The neutral Ti vacancy (site 2 of 2) in Ti4SnTe8 (space group R-3m) (relative to the pure elements, supercell of 26 atoms) was studied in SevenNet-0 (machine-learned potential), where its E_f equals 2.4 eV.

ScCoTiSi2 (space group C2/m) was studied in r2SCAN+rVV10, where its ΔHf equals -0.8 eV/atom.

Within MACE-MPA-0 (machine-learned potential), Ti2PdSi2 (space group P4/mbm) is found to have an elastic constant C44 of 104.0 GPa, a VRH Poisson's ratio of 0.292, a polycrystalline P-wave velocity of 6.454 km/s, a polycrystalline transverse sound velocity of 3.496 km/s and a Debye temperature derived from elastic moduli of 472.5 K.

Within DFT-PBEsol, Ti4AuSbN2 (space group P-6m2) is found to have a density of states within about 0.4 eV of the Fermi energy of 0.707 states/eV per atom.

A sheet of MnCoTe2 (space group P-4m2) (2-layer stack) was studied in rVV10 (remark: doubtful), where its mean nearest-neighbour (NN) spacing equals 2.592 angstrom, its thickness t measured between outermost atomic centres equals 9.764 angstrom and its mean interlayer distance equals 6.322 angstrom.

The neutral S vacancy (site 1 of 2) in TiSn4S2Se8 (space group P3m1) (45-atom supercell) was studied in HSE06+D3, where its calculated largest Eg near the Fermi energy equals 0.792 eV and its calculated energy of the lowest unoccupied state relative to the highest occupied state equals 0.792 eV.

Within PET-MAD-S 1.6 (machine-learned potential), a neutral interstitial F atom in YSc3In2N6 (space group P3m1) (relative to the pure elements, supercell of 48 atoms) is found to have an E_f of -0.2 eV.

Within DFT-HSE06, the neutral Ga vacancy (7-fold site) in Ni3Ga7 (space group Im-3m) (40-atom supercell) is found to have a density of states within about 0.4 eV of the Fermi energy of 0.238 states/eV per atom.

RhCo2 (space group P4/nmm) was studied in SevenNet-l3i5 (machine-learned potential) (remark: without LO-TO splitting), where its maximum zone-center phonon frequency (no LO-TO splitting) equals 278 cm-1.

Within DFT-PBEsol, the neutral Hf vacancy (14-fold site) in Hf4FeZn3 (space group P4/mmm) (32-atom supercell) is found to have a density of states within about 0.4 eV of the Fermi energy of 0.669 states/eV per atom, a spin polarization near the Fermi level of 4.02 % and a largest on-site spin moment of 0.509 Bohr magnetons.

Within HISS, Te substituting for Se (site 4 of 5) in a sheet of Ga6Se5S (1 in 15) (remark: doubtful) is found to have an IP of 6.6 eV.

Cr substituting for Cu in Cu2CdGeTe4 (space group I-42m) (1 in 8) was studied in r2SCAN+rVV10, where its substitution energy E_sub equals 0.4 eV.

La substituting for Y in CaYIn6 (space group P4/mmm) (1 in 4) was studied in vdW-DF-cx, where its density of states within about 0.4 eV of the Fermi energy equals 0.485 states/eV per atom.

The (101) face of MoSi2-type Ti2Pd (space group I4/mmm) (14.7 Å slab) was studied in mBEEF, where its density of states within about 0.2 eV of the Fermi energy equals 0.862 states/eV per atom.

Au5In2 (space group C2/c) was studied in HISS, where its calculated energy band gap equals 0.0 eV.

The (010) face of IrGa2O6 (space group Pnnm) (10.3 Å slab) was studied in DFT-HSE06, where its density of states within about 0.2 eV of the Fermi energy equals 0.216 states/eV per atom.